DFT results

With PET-OMAD-S (machine-learned potential), we obtain for hexagonal Cu3Sn intermetallic (space group #194) (strained +1.5% in shear between [1-100] and [11-20]) an E_strained − E_unstrained of 0.028 meV atom⁻¹ and a τ of 0.262 GPa.
Calculations on trigonal Ge3N4 (space group #159) (under uniaxial strain of +1.2% in the [11-20] direction) with r2SCAN+D3(BJ) yield an E_strained − E_unstrained of 1.416 meV atom⁻¹ and a σ_uniaxial (tensile > 0) of 3.092 GPa.
Calculations on monoclinic In3GaPSb3 (space group #6) (strained +3% in shear between [001] and [010]) with GGA-PBEsol yield an E_strained − E_unstrained of 2.153 meV atom⁻¹ and a τ of 0.759 GPa.
With GGA-PBEsol, we obtain for α-AgGaO2 (space group R-3m) (-3% biaxial strain in the (0001) plane, other dimensions held) an E_strained − E_unstrained of 26.14 meV atom⁻¹ and a direction-averaged in-plane stress σip (positive for tension) of -11.77 GPa.
Calculations on trigonal Mg2EuAs2 (magnesium europium arsenide) (space group #164) (-1.5% equibiaxial strain in (0001), other strain components zero) with CHGNet 0.3.0 (machine-learned potential) yield an E_strained − E_unstrained of 4.256 meV atom⁻¹ and a direction-averaged in-plane stress σip (positive for tension) of -1.984 GPa.
With PET-OMAD-S (machine-learned potential), we obtain for trigonal Ni2In3 intermetallic (space group #164) (ε_biax = +1% in the (11-20) plane) an E_strained − E_unstrained of 1.922 meV atom⁻¹ and a direction-averaged in-plane stress σip (positive for tension) of 1.741 GPa.
With r²SCAN, we obtain for tetragonal Zn2GeTe4 (space group #121) (under uniaxial strain of +1.5% in the [100] direction) an E_strained − E_unstrained of 0.733 meV atom⁻¹ and a σ_uniaxial (tensile > 0) of 0.509 GPa.
Calculations on rhombohedral Mg2Hg2S3Se (space group #160) (-3% equibiaxial strain in (11-20), other strain components zero) with r²SCAN yield an E_strained − E_unstrained of 18.41 meV atom⁻¹ and a direction-averaged in-plane stress σip (positive for tension) of -4.117 GPa.
With GGA-PBEsol, we obtain for β-Ga2O3 (space group C2/m) (+3% biaxial strain in the (010) plane, other dimensions held) an E_strained − E_unstrained of 22.54 meV atom⁻¹ and a direction-averaged in-plane stress σip (positive for tension) of 10.69 GPa.
Calculations on zinc-blende InP (space group F-43m) (-1.5% biaxial strain in the (110) plane) with GGA-PBEsol yield an E_strained − E_unstrained of 4.683 meV atom⁻¹ and a direction-averaged in-plane stress σip (positive for tension) of -1.966 GPa.
Calculations on trigonal ScAl5N6 (scandium aluminum nitride) (space group #156) (ε_biax = -1.5% in the (0001) plane) with PET-OMAD-S (machine-learned potential) yield an E_strained − E_unstrained of 5.941 meV atom⁻¹ and a direction-averaged in-plane stress σip (positive for tension) of -5.866 GPa.
Calculations on ilmenite-type ZnSnO3 (space group #148) (ε_biax = -3% in the (0001) plane) with GGA-PBEsol yield an E_strained − E_unstrained of 23.44 meV atom⁻¹ and a direction-averaged in-plane stress σip (positive for tension) of -11.19 GPa.
Calculations on orthorhombic BeHg3S2Se2 (space group #42) (ε_biax = +2% in the (001) plane) with r²SCAN yield an E_strained − E_unstrained of 3.398 meV atom⁻¹ and a direction-averaged in-plane stress σip (positive for tension) of 1.112 GPa.
Calculations on cinnabar-type HgSe (ε_biax = +3% in the (11-20) plane) with r2SCAN+D3(BJ) yield an E_strained − E_unstrained of 6.679 meV atom⁻¹ and a direction-averaged in-plane stress σip (positive for tension) of 1.262 GPa.
With GGA-PBEsol, we obtain for monoclinic RbNaMgO2 (rubidium sodium magnesium oxide) (space group #15) (+3% equibiaxial strain in (001), other strain components zero) an E_strained − E_unstrained of 9.712 meV atom⁻¹ and a direction-averaged in-plane stress σip (positive for tension) of 3.006 GPa.
With r²SCAN, we obtain for R-Nb2O5 (space group #12) (under uniaxial strain of +2% in the [010] direction) an E_strained − E_unstrained of 3.815 meV atom⁻¹ and a σ_uniaxial (tensile > 0) of 4.422 GPa.
Calculations on monoclinic ScGaN2 (scandium gallium nitride) (space group #8) (under uniaxial strain of +1% in the [010] direction) with r²SCAN yield an E_strained − E_unstrained of 0.768 meV atom⁻¹ and a σ_uniaxial (tensile > 0) of 1.941 GPa.
Calculations on Ga5AlP2As4 (space group R3) (+3.6% uniaxial strain along [1-100]) with GFN1-xTB (tight binding) yield an E_strained − E_unstrained of 7.437 meV atom⁻¹ and a σ_uniaxial (tensile > 0) of 2.815 GPa.
With PET-OMat-S (machine-learned potential), we obtain for L12 PtPd3 (space group Pm-3m) (-3% biaxial strain in the (001) plane) an E_strained − E_unstrained of 13.09 meV atom⁻¹ and a direction-averaged in-plane stress σip (positive for tension) of -5.213 GPa.
Calculations on orthorhombic InS (indium sulfide) (space group #58) (ε_biax = +1% in the (001) plane) with MACE-MPA-0 (machine-learned potential) yield an E_strained − E_unstrained of 1.417 meV atom⁻¹ and a direction-averaged in-plane stress σip (positive for tension) of 0.897 GPa.
Calculations on wurtzite CdO (under uniaxial strain of +1% in the [1-100] direction) with vdW-DF yield an E_strained − E_unstrained of 0.255 meV atom⁻¹ and a σ_uniaxial (tensile > 0) of 0.475 GPa.
With SevenNet-0 (machine-learned potential), we obtain for SrCaAu2Ga2 (space group P-3m1) (+1.5% uniaxial strain along [1-100], other dimensions held) an E_strained − E_unstrained of 1.443 meV atom⁻¹ and a σ_uniaxial (tensile > 0) of 1.262 GPa.
Calculations on trigonal SnSeTe (space group #164) (ε_biax = +1.5% in the (0001) plane) with LDA yield an E_strained − E_unstrained of 1.338 meV atom⁻¹ and a direction-averaged in-plane stress σip (positive for tension) of 0.567 GPa.
Calculations on orthorhombic TaPt intermetallic (space group #63) (ε_biax = -3% in the (010) plane) with r²SCAN (remark: doubtful) yield an E_strained − E_unstrained of 39.69 meV atom⁻¹.